r²SCAN predicts that MoIr2Co (space group Ama2) (uniaxial strain ∥ [100]: +3%, transverse dimensions constant) has an average distance from each atom to its closest neighbor of 2.644 Å, a shortest bond length from Mo to its first coordination sphere of 2.615 Å and a maximum distance from Mo to its first-shell neighbors of 2.764 Å.